Simulation summary

| crystal | space group | case | method | result |
|---|---|---|---|---|
| C7H8N4S | P21 | -3% biaxial strain in the (001) plane | HSE06+D3 | longest H–neighbour distance in the first coordination sphere 1.092 Å |
| ordered SnZn0.5Cd0.5Te2 | P3m1, No. 156 | +2% biaxial strain in (0001), no Poisson relaxation | rev-vdW-DF2 | calculated VBM–CBM gap 0.23 eV |
| CsHgTlCl6 | P312 | +1% uniaxial strain along [11-20] | HSEsol | calculated minimum direct band gap 3.290 eV |
| Ba2Ru3O8 | C2/m, No. 12 | - | r²SCAN | unit cell dimension a 11.85 Å; b 6.351 Å; unit cell dimension c 5.455 Å; D_calc 6.099 g/cm3; mean distance to the closest neighbouring atom 2.066 Å; β angle of the conventional unit cell 110.5 deg |